DFT results

[r2SCAN+rVV10] monoclinic BaSr2GeI2 (C2/m, monoclinic): magnetic moment per atom = 0.00 Bohr magnetons per atom
[r2SCAN+rVV10] Nb5Pb2Te2 (I4/mmm): magnetic moment per atom = 0.00 Bohr magnetons per atom